DFT results

## monoclinic ZrO2, Ti substituting for Zr neighboring C substituting for O (Ti_Zr–C_O), charge +2, at a 3-fold site of O, C1 symmetry, local vibrational mode: the only one
r2SCAN results
remark: its lab check passed, but had no case like this
harmonic frequency: 903 cm-1
harmonic wavenumber ν̃ with the defect's carbon-12 atom replaced by carbon-13: 880 cm-1

## La-doped polar orthorhombic HfO2 (Pca2₁) with La on 6.25% of cation sites and charge-compensating vacancies on 1.56% of O sites, stress-free, one Hf30La2O63 SQS, monodomain, 1 = long axis, 3 = polarization direction with fluorite as the nonpolar reference
LDA results
remark: not checked against measurements
elastic constant C44: 91 GPa
elastic constant C55: 88 GPa
elastic constant C66: 123 GPa